Relaxed structures from a DFT study of the aqueous cleavage of the Hf-O bond of Hf(OH)2F-OHf(OH)3 (a cluster model of HfO2) by H3PO4; 3 further explicit waters

They can include metastable forms and fragments. Learned potentials proposed many of the starting structures.

An intermediate (1 F, 14 H, 2 Hf, 13 O and 1 P atoms, singlet), relaxed in B3LYP-D4 in a continuum of water:
31
pbc="F F F"
O 3.911 0.01 1.124
Hf 1.614 0.319 1.427
O 1.726 -1.721 0.454
O 2.121 2.189 1.986
O -0.347 0.448 1.3
Hf -2.179 0.369 0.59
O -2.976 -0.961 1.87
O -1.613 1.874 -1.086
F -2.93 2.037 1.408
O -0.033 0.224 -2.412
P -0.653 -1.13 -2.064
O 0.363 -2.183 -1.684
O -1.753 -0.946 -0.994
O -1.511 -1.651 -3.327
O 1.829 0.926 -0.737
O 1.777 -0.572 3.216
O -4.232 0.393 -0.518
H 4.461 0.791 0.95
H 1.196 -1.913 -0.396
H -0.974 1.417 -1.706
H -0.965 -1.887 -4.096
H -1.196 2.705 -0.811
H 2.695 0.827 -1.16
H 1.58 -2.47 1.052
H -2.484 -1.417 2.566
H 1.13 0.648 -1.418
H 2.59 -0.843 3.663
H 2.131 2.954 1.396
H 4.217 -0.681 0.513
H -5.041 0.614 -0.028
H -4.453 -0.369 -1.079

An intermediate (1 F, 14 H, 2 Hf, 13 O and 1 P atoms, singlet), relaxed in B3LYP-D4 in a continuum of water:
31
pbc="F F F"
O -0.19 3.449 1.251
Hf -0.3 1.71 0.368
O -2.266 1.218 0.648
O 0.404 0.514 1.899
O -0.33 0.088 -1.048
Hf 0.88 -1.716 -1.194
O 2.295 -0.329 -1.813
O 1.893 -1.374 0.854
F 2.077 -3.32 -1.167
O -2.408 -3.593 1.497
P -1.723 -2.341 1.079
O -2.782 -1.317 0.494
O -0.617 -2.555 0.03
O -1.08 -1.639 2.351
O 1.788 1.821 -0.474
O -0.824 2.89 -1.531
O 0.048 -2.194 -2.95
H -0.127 4.384 1.469
H -2.832 1.699 1.268
H 0.732 0.908 2.72
H 3.23 -0.581 -1.79
H 1.845 -2.137 1.451
H -0.541 -0.805 2.183
H -2.57 -0.322 0.569
H 2.083 1.004 -1.016
H 2.507 2.034 0.141
H 1.425 -0.626 1.335
H -0.644 2.48 -2.393
H -0.536 3.815 -1.599
H -1.229 -0.098 -1.361
H -0.208 -3.068 -3.273

An intermediate (1 F, 14 H, 2 Hf, 13 O and 1 P atoms, singlet), relaxed in B3LYP-D4 in a continuum of water:
31
pbc="F F F"
O -1.5 -3.29 -1.472
Hf -0.263 -1.876 -0.866
O -1.723 -0.773 0.23
O 1.523 -2.738 -1.193
O 1.184 0.034 0.015
Hf 0.598 2.325 -0.087
O 0.652 1.747 -2.214
O 0.14 4.197 -0.247
F 2.569 2.551 -0.058
O 0.233 1.917 1.873
P 0.029 0.75 2.912
O 0.145 1.234 4.318
O 0.977 -0.386 2.495
O -1.468 0.233 2.68
O -0.209 -0.635 -2.505
O 0.103 -2.597 1.312
O -1.489 1.669 -0.43
H -1.323 -4.142 -1.894
H -2.631 -1.109 0.173
H 2.195 -3.086 -0.593
H 1.475 1.879 -2.711
H -0.049 5.137 -0.316
H -1.592 -0.191 1.776
H 0.381 -1.835 1.901
H 0.316 0.787 -2.403
H -0.824 -0.735 -3.247
H 1.254 -0.186 1.024
H 2.056 -0.139 -0.377
H 0.798 -3.268 1.402
H -1.886 1.846 -1.297
H -1.67 0.681 -0.204

The products' complex (1 F, 14 H, 2 Hf, 13 O and 1 P atoms, singlet), relaxed in B3LYP-D4 in a continuum of water:
31
pbc="F F F"
O -3.064 2.319 2.318
Hf -1.888 1.137 1.264
O -2.795 -0.7 1.425
O -0.391 2.673 0.639
O -2.507 1.193 -0.706
Hf 2.134 -0.1 -0.925
O 1.868 -0.713 1.218
O 1.793 1.842 -0.389
F 2.157 0.316 -2.876
O -2.089 -0.99 -2.016
P -0.895 -1.745 -1.312
O 0.111 -0.657 -0.888
O -1.479 -2.415 -0.005
O -0.308 -2.804 -2.188
O -0.252 0.357 2.227
O 2.252 -2.313 -1.527
O 4.096 -0.24 -0.649
H -3.047 2.433 3.28
H -3.735 -0.775 1.2
H -0.719 3.392 0.075
H 2.612 -0.544 1.818
H 2.482 2.522 -0.394
H 0.496 2.357 0.225
H -2.014 -1.777 0.59
H 1.035 -0.307 1.648
H -0.437 -0.114 3.055
H -2.312 -0.105 -1.54
H 2.979 -2.621 -2.09
H 1.4 -2.671 -1.898
H -2.216 1.936 -1.256
H 4.733 -0.886 -0.323

The products' complex (1 F, 14 H, 2 Hf, 13 O and 1 P atoms, singlet), relaxed in B3LYP-D4 in a continuum of water:
31
pbc="F F F"
O -3.043 2.332 2.301
Hf -1.871 1.112 1.286
O -2.851 -0.691 1.385
O -0.27 2.595 0.831
O -2.374 1.224 -0.712
Hf 2.13 -0.118 -0.899
O 1.927 -0.444 1.295
O 1.801 1.868 -0.491
F 2.109 0.286 -2.851
O -2.004 -0.968 -2.031
P -0.887 -1.79 -1.275
O 0.136 -0.758 -0.765
O -1.577 -2.457 -0.02
O -0.294 -2.853 -2.142
O -0.325 0.232 2.317
O 2.27 -2.321 -1.511
O 4.107 -0.255 -0.658
H -3.057 2.454 3.261
H -3.791 -0.727 1.153
H -0.557 3.444 0.459
H 2.644 -0.139 1.872
H 1.982 2.54 -1.165
H 0.565 2.308 0.303
H -2.1 -1.799 0.564
H 1.038 -0.173 1.729
H -0.575 -0.484 2.921
H -2.204 -0.077 -1.559
H 2.994 -2.624 -2.081
H 1.418 -2.694 -1.867
H -2.026 1.966 -1.229
H 4.686 -0.991 -0.421

The reactants' complex (1 F, 14 H, 2 Hf, 13 O and 1 P atoms, singlet), relaxed in B3LYP-D4 in a continuum of water:
31
pbc="F F F"
O 1.723 0.922 1.991
Hf -1.759 -0.106 1.466
O -0.812 1.296 2.545
O -2.78 0.586 -0.381
O -0.195 -0.15 0.03
Hf 1.931 -0.254 0.057
O -1.065 -1.907 2.077
O 1.44 -2.038 1.352
F 3.784 -0.571 0.722
O -1.043 1.193 -4.666
P -0.368 0.761 -3.41
O 0.313 2.043 -2.738
O -1.231 0.055 -2.369
O 0.842 -0.216 -3.776
O -3.549 -0.162 2.268
O 1.994 -1.326 -1.66
O 2.166 1.502 -0.923
H 0.786 1.127 2.297
H -1.113 1.619 3.407
H -3.734 0.465 -0.502
H 0.496 -2.087 1.71
H 2.039 -2.322 2.059
H 1.278 -0.657 -2.981
H 1.001 1.844 -2.029
H -1.45 -2.407 2.811
H -4.51 -0.205 2.297
H -2.311 0.467 -1.269
H 1.927 -2.29 -1.708
H 2.214 0.617 2.77
H -0.506 -0.123 -0.922
H 2.491 2.322 -0.524

The reactants' complex (1 F, 14 H, 2 Hf, 13 O and 1 P atoms, singlet), relaxed in B3LYP-D4 in a continuum of water:
31
pbc="F F F"
O 1.727 0.876 2.012
Hf -1.772 -0.118 1.473
O -0.808 1.273 2.551
O -2.776 0.573 -0.381
O -0.203 -0.2 0.045
Hf 1.924 -0.328 0.086
O -1.111 -1.925 2.106
O 1.408 -2.046 1.44
F 3.782 -0.676 0.727
O -1 1.179 -4.649
P -0.342 0.726 -3.391
O 0.357 1.99 -2.704
O -1.225 0.028 -2.361
O 0.855 -0.27 -3.754
O -3.565 -0.141 2.271
O 1.964 -1.402 -1.632
O 2.215 1.413 -0.902
H 2.261 1.682 2.083
H -1.093 1.572 3.427
H -3.731 0.463 -0.508
H 0.456 -2.1 1.778
H 1.997 -2.318 2.161
H 1.276 -0.72 -2.956
H 1.044 1.775 -2
H -1.499 -2.397 2.856
H -4.527 -0.166 2.294
H -2.302 0.449 -1.267
H 1.831 -2.361 -1.668
H 0.791 1.111 2.297
H -0.508 -0.17 -0.909
H 2.574 2.229 -0.526
